Simulation summary

At the DFT (LDA) level, AlCu2Ni3 in P-3m1 shows a N(E) within ~0.4 eV of EF of 0.928 states/eV per atom.

According to DFT-HSE06, the ScBaAs(101) surface in P4/nmm (7.9 Å thick layer) has an electron work function of 2.33 eV.

According to DFT-PBEsol, a (010) film of AlGaN2 (~8 Å thick, outermost Ga replaced by B) has an ionization potential (IP) of 5.18 eV.

According to vdW-DF3-opt1, the point defect Hf_Li in Zr3Li in I4/mmm (substituted fraction x = 1/8) has a N(E) within ~0.4 eV of EF of 1.106 states/eV per atom.

At the DFT (LDA) level, the point defect Ir_Ru in Al3Ru4Mo in I4/mmm (substituted fraction x = 1/16) (remark: doubtful: it includes the strain energy of another functional's geometry) shows a ΔE_sub of -0.62 eV.

According to PET-OMAD-S (machine-learned potential), the B1 YSe(001) surface (5.7 Å thick layer) has an E_surf of 0.48 J m⁻².

According to DFT-PBEsol, CrPt2Ni in P4/mmm has an enthalpy of formation of -0.20 eV/atom.

According to SG4, the FeZr2Si2(010) surface in C2/m (3.9 Å thick layer) has an electron work function of 4.12 eV.

At the r2SCAN+D3(BJ) level, a neutral Mg-on-Pt antisite (next to 4 Mg and 5 Sc) in MgSc3Pt2 in Pmc21 (24-atom cell) shows a N(E) within ~0.4 eV of EF of 0.736 states/eV per atom.

At the r2SCAN+rVV10 level, the point defect Bi_Te (site 2 of 4) in W3MoTe8 in Imm2 (with 12.5% bismuth) shows a length of lattice vector a of 3.520 Å, a b-axis length of 28.88 Å, a length of lattice vector c of 6.118 Å, a mean dopant-site bond length (CN = 3) of 2.885 Å and a change in average atomic volume of 0.352 %.

At the HLE17 level, the point defect Cl_P (8-fold site) in α-WP2 (with 8.33% chlorine) shows a N(E) within ~0.4 eV of EF of 0.353 states/eV per atom.

At the SCAN+rVV10 level, Sn substituting for In (site 2 of 2) in Y9In3N2 in P-3m1 (1 in 6) (remark: doubtful: it includes the strain energy of another functional's geometry) shows a ΔE_sub of -0.18 eV.

According to DFT-r2SCAN, Ga2PtZr2 in P4/mbm has a length of lattice vector a of 6.513 Å, a length of lattice vector c of 4.201 Å, a density of 9.634 g/cm³, a mean distance to the closest neighbouring atom of 2.603 Å and a separation of the closest pair of atoms of 2.490 Å.

At the DFT-PBEsol level, Zn4Ir2Ru2Sc3Mg in Cm shows a calculated energy gap of 0.00 eV.

According to rev-vdW-DF2, the point defect V_Fe⁰ (next to 8 Fe) in GaFe5Ge2 in I4/mmm (relative to the pure elements, supercell of 32 atoms) (remark: doubtful: it includes the strain energy of another functional's geometry) has a formation energy of 1.81 eV.

At the r2SCAN+D3(BJ) level, the point defect As_S⁰ in As2SSe2 in R-3m (relative to the pure elements, supercell of 35 atoms) (remark: doubtful: the cells may differ in a second way, such as a distortion that only some of them made, so their differences needn't come from the stated change) shows a formation energy of 0.98 eV.

According to optPBE-vdW, the In5Ag12Au2(110) surface in C2/m (13.3 Å thick layer) has a calculated energy gap of 0.00 eV.

At the DFT-HSE06 level, the point defect Cs_Ba in Cu2RhBa in R3m (substituted fraction x = 1/8) shows a N(E) within ~0.4 eV of EF of 0.382 states/eV per atom.

According to DFT-PBEsol, the point defect V_Y⁰ (13-fold site) in In2RhY6 in P-62m (supercell of 27 atoms) has a N(E) within ~0.4 eV of EF of 1.258 states/eV per atom.

At the vdW-DF3-opt1 level, NbHfSeSTe2 in P1 shows a calculated energy gap of 0.00 eV.

At the r2SCAN+SOC level, the point defect Zn_Au in AuYLaSi3 in Fmmm (substituted fraction x = 1/4) (remark: doubtful: it includes the strain energy of another functional's geometry) shows a ΔE_sub of 1.08 eV.

According to DFT-r2SCAN, the GaFe5Ti4(101) surface in P4/mmm (8.6 Å thick layer) (remark: doubtful) has a calculated energy gap of 0.00 eV.

According to DFT-PBEsol, the TbBa2SbO6(110) surface in Fm-3m (8.9 Å thick layer) (remark: doubtful: the run may have ended in a false, metastable or unconverged electronic or spin state) has an ionization potential (IP) of 3.75 eV.

At the DFT-HSE06 level, the CoNbAs(010) surface in Pnma (5.6 Å thick layer) shows a N(E) within ~0.2 eV of EF of 0.460 states/eV per atom.